Calculated properties

r2SCAN on HSE06 geometries gives the (Y(Al)–La(Al)) defect complex in alpha-aluminum(III) oxide in R3̄c (charge -1, spin 1/2, about C1 symmetry, nucleus: Y with 7 O at 2.08 to 3.04 Å, part of the defect and with the most spin) (remark: hardly checked against measurements for such a metal; the orbital term is left out, and may be large; the isotropic part lacks core polarization) an isotropic ⁸⁹Y hyperfine coupling a of -78.1 MHz and an axial ⁸⁹Y hyperfine coupling b (A∥ = a + 2b) of -7.14 MHz. DD-PBE0 on HSE06 geometries gives the point defect Al(Y) in cubic yttrium sesquioxide (charge -1, spin 1/2, on the Y site with 6 O at a mean 2.28 Å, about C1 symmetry, nucleus: Y with 6 O at 2.22 to 2.38 Å, 3.83 Å from the atom with the most spin) (remark: hardly checked against measurements for such a metal; the orbital term is left out, and may be large; the isotropic part lacks core polarization) an isotropic ⁸⁹Y hyperfine coupling a of -15.1 MHz and an axial ⁸⁹Y hyperfine coupling b (A∥ = a + 2b) of -1.98 MHz.